Cu₂CeBaCl₈ [P3̄] was studied in r2SCAN+rVV10, where its electron effective mass mn* (density of states) equals 36 mₑ, its conduction band effective density of states Nc at 300 K equals 5.3e+21 cm⁻³, its ΔE to next CB equals 0.06 eV, its mh equals 27 mₑ, its density-of-states mass md* for holes equals 27 mₑ and its VB effective density of states at 300 K equals 3.5e+21 cm⁻³.
Within r2SCAN meta-GGA, Fe₂BaAsN₂ [P2₁/m] is found to have a number of 5p electrons per barium atom in filled states of 6.0, a barium 5p band centre (filled states only, Fermi level at zero) of -13.34 eV, a number of 3d electrons per iron atom in filled states of 6.5, an iron 3d band centre (filled states only, Fermi level at zero) of -3.27 eV, a number of 4s electrons per arsenic atom in filled states of 1.7 and an arsenic 4s band centre (filled states only, Fermi level at zero) of -11.55 eV.
Within r2SCAN+U shifted to the HSE06 gap, CoSr₄O₆ [R3̄c] is found to have a static index of refraction (electronic only) of 2.13, an electronic dielectric constant of 4.55, a n(589 nm) of 2.29, a double refraction at long wavelengths of 0.017, a birefringence (λ = 589 nm) of 0.019 and a constringence of 6.9.
ScCuBaSeS₂ [Cmcm] was studied in r2SCAN meta-GGA, where its energy above hull (E_hull) equals 27 meV per atom, its cohesive energy per atom equals 4.88 eV atom⁻¹ and its density ρ equals 4.76 g/cc.
Rh₂CeB₂C [I4/mmm] was studied in r2SCAN meta-GGA, where its shortest B–C distance equals 1.50 Å, its shortest Rh–B distance equals 2.18 Å and its shortest Ce–C distance equals 2.72 Å.
Zn₄Au₂Pd₃ [C2/m] was studied in r2SCAN meta-GGA, where its average Pd Bader charge equals -0.33 e, its average Au Bader charge equals -0.57 e and its average Zn Bader charge equals 0.53 e.
Ba₂Cu₂Cm₂Ti₂O₁₁ [P4/mmm] was studied in r2SCAN shifted to the HSE06 gap, where its theoretical energy difference ΔE (absorption onset minus band gap) equals 0.28 eV, its E_onset (direct absorption, α = 10/μm) equals 3.17 eV, its coefficient of direct absorption for 589 nm light equals 0.00 per μm and its photovoltaic efficiency limit of a 0.5 μm film from direct optical transitions equals 6.3 %.
Mg2ZrRh3 [P-3m1] was studied in r2SCAN meta-GGA, where its density of electronic states at εF equals 0.25 per eV per atom.
AgPd₆Ti [P4/mmm] was studied in r2SCAN meta-GGA, where its ε″ (interband, 0.5 eV) equals 49, its ε″ (interband, 0.75 eV) equals 55, its ε″ (interband, 1 eV) equals 35, its ε″ (interband, 1.25 eV) equals 31, its ε″ (interband, 1.5 eV) equals 37 and its ε″ (interband, 2 eV) equals 38.
InNiY [Pnma] was studied in r2SCAN meta-GGA, where its EFG tensor eigenvalue Vzz for In equals 8.98 ×10²¹ V/m², its asymmetry parameter of the electric field gradient at In equals 0.79, its magnitude of the In quadrupole coupling constant equals 168 MHz and its highest ν_NQR(In) equals 26.5 MHz.
heideite (Ti₂FeS₄) was studied in HSE06 hybrid DFT, where its smallest principal electron effective mass equals 0.32 mₑ, its largest principal electron effective mass equals 1.5 mₑ, its electron effective mass mn* (density of states) equals 0.51 mₑ, its conduction band effective density of states Nc at 300 K equals 9.2e+18 cm⁻³, its mh equals 0.75 mₑ and its hole effective mass along the lightest direction equals 0.70 mₑ.
V₃Rb₄F₁₀ [I4/mmm] was studied in r2SCAN+U, where its theoretical bandgap energy equals 2.74 eV.